According to DFT-HSE06, Ba2HfTiO6 (space group Fm-3m) has a computed least direct gap of 3.99 eV.
According to DFT-HSE06, triclinic Mg1 Mn4 O8 (space group P-1, #2) has a computed least direct gap of 2.78 eV, a density of 4.30 g/cm³ and an energy above competing phases of 37 meV/atom.